First-principles data

LDA on r²SCAN geometries run on CdSe (cadmium selenide) (#186), 1/3[21̄1̄0](0001) slip, shuffle-set slip (remark: not checked against measurements) finished: unstable SFE with out-of-plane relaxation only = 496 mJ/m²
RPBE on r²SCAN geometries run on Zr (P63/mmc), slip by 1/3[1-100] on (0001), under 3% compressive strain along the plane's normal, counting the work against that constant stress (remark: not checked against measurements) finished: unstable SFE with out-of-plane relaxation only = 302 mJ/m², generalized stacking fault energy (GSFE) at the end of the slip path, relaxed only normal to the fault plane = 241 mJ/m²
DFT (r2SCAN) run on CoSi₂ (cobalt silicide) (#225), 1/2[11̄0](111) slip, slip between atomic layers separated by 1.53 Å (remark: not checked against measurements) finished: unstable stacking fault energy γ_usf with in-plane relaxation also allowed = 1620 mJ/m², normalised shear displacement at the peak of the γ-line, relaxed laterally and along the normal = 0.5
PBEsol on r²SCAN geometries run on Ge (#227), 1/2[11̄0](111) slip, shuffle-set slip (remark: not checked against measurements) finished: unstable SFE with out-of-plane relaxation only = 1204 mJ/m²
DFT (r2SCAN) run on Ga2O3 (C2/m), slip by [010] on (001), between atomic planes 0.72 Å apart, axes b < c < a (remark: not checked against measurements) finished: unstable SFE with out-of-plane relaxation only = 606 mJ/m², fractional slip displacement at the energy maximum, relaxed only along the plane normal = 0.5, ideal shear strength (atoms relaxed only normal to the slip plane) = 7.76 GPa
DFT (r2SCAN) run on ZnTe (zinc telluride) (#216), 1/2[11̄0](111) slip, shuffle set, normal strain of +3% (positive = tensile), energies as enthalpies at that constant normal stress (remark: not checked against measurements) finished: unstable stacking fault energy γ_usf with in-plane relaxation also allowed = 688 mJ/m², normalised shear displacement at the peak of the γ-line, relaxed laterally and along the normal = 0.5
LDA on r²SCAN geometries run on NiSi (nickel silicide) (#62), [100](010) slip, slip between adjacent atomic layers 1.67 Å apart, cell setting with b < a < c (remark: not checked against measurements) finished: unstable SFE with out-of-plane relaxation only = 1871 mJ/m²
DFT (r2SCAN) run on ScN (Fm-3m), slip by 1/6[-1-12] on (111) (remark: not checked against measurements) finished: unstable SFE with out-of-plane relaxation only = 2137 mJ/m², fractional slip displacement at the energy maximum, relaxed only along the plane normal = 0.95, ideal shear strength (atoms relaxed only normal to the slip plane) = 20.45 GPa, generalized stacking fault energy (GSFE) at the end of the slip path, relaxed only normal to the fault plane = 2136 mJ/m²